Q: What does HSE06-D3(BJ) give for the band of the Si-O stretch of OH bonded to Si (mixed with the bend of OH bonded to Si; motion of the slab's own bonds; 8 modes per cell) at the reacting site before the step O-H* + HfI4 → O-HfI3* + HI on α-cristobalite SiO2(101) with 4.9 single silanols per nm² (1.6 nm² cell)?
A: The mean length of the bonds involved in the stretch is 1.627 Å.

Q: What does r2SCAN+rVV10 give for the band of the Si-N stretch of NH2 bonded to Si (2 modes per cell) at the reacting site before the step N-H* + SiMe3Cl → N-SiMe3* + HCl on β-Si<sub>3</sub>N<sub>4</sub>(0001) covered with NH<sub>2</sub> (6.0 nm⁻²) and NH (6.0 nm⁻²) (1.5 nm² cell)?
A: The mean length of the bonds involved in the stretch is 1.728 Å and the longitudinal Cartesian force constant between the bonded atoms is 20.2 eV/Å².

Task: estimate the rev-vdW-DF2 result for the band of the O-H stretch of OH bonded to Hf (one mode per cell) at the reacting site before the step O-H* + InMe3 → O-InMe2* + CH4 on HfO<sub>2</sub>(-111) (monoclinic, hydroxylated, terminal OH 2.3/nm², bridging OH 2.3/nm²) (1.3 nm² cell).
Answer: mean length of the bonds involved in the stretch 0.972 Å

Task: estimate the r2SCAN+rVV10 result for the band of the Si-Cl stretch of Cl bonded to Si (the higher in wavenumber of 2 such; one mode per cell) on Si(100)-(2×1), with one Cl on each dimer atom (1.2 nm² cell).
Answer: mean length of the bonds involved in the stretch 2.057 Å and longitudinal Cartesian force constant between the bonded atoms 14.9 eV/Å²

Task: estimate the r2SCAN+rVV10 result for the band of the O-H stretch of hydrogen-bonded OH bonded to two Zn (one mode per cell) at the reacting site after the step O-HfCl3* + H2O → O-HfCl2(OH)* + HCl (earlier: HfCl4 binds at O-H and loses Cl as HCl) on a-InGaZnO<sub>4</sub> surface at a coverage of 6.9 OH/nm² (1.2 nm² cell) (remark: one small patch, and a learned potential made the glass; other bonds also changed, which the equation doesn't show; the product may have lower forms).
Answer: mean length of the bonds involved in the stretch 0.975 Å, longitudinal Cartesian force constant between the bonded atoms 43.7 eV/Å² and H···O hydrogen-bond length 1.98 Å